{"formula": "PtAgO2", "sg": "C2/m", "case": "(110) surface, 8.8 Å film", "xc": "PBEsol", "electron work function [eV]": 5.61}